Simulation summary

SevenNet-0 (machine-learned potential) gives Al2 Cr1 Cu3 (Cmmm) a bulk modulus K of 132 GPa.
DFT-PBEsol predicts that Ag1 La3 N3 (P4/mmm) has a bulk modulus K of 121 GPa.